{"compound": "orthorhombic Zr3TiO8", "space_group": "Cmmm", "system": "(010) surface plane, 10.2 Å film", "method": "HSE06", "average nearest-neighbor distance [Å]": 1.981, "extent of the slab's atomic coordinates along the surface normal [Å]": 9.260, "separation of the closest pair of atoms [Å]": 1.784}
{"compound": "monoclinic YFeF6", "space_group": "C2/m", "system": "(100) surface plane, 7.9 Å film", "method": "PBEsol", "average nearest-neighbor distance [Å]": 1.926, "extent of the slab's atomic coordinates along the surface normal [Å]": 8.393, "separation of the closest pair of atoms [Å]": 1.779}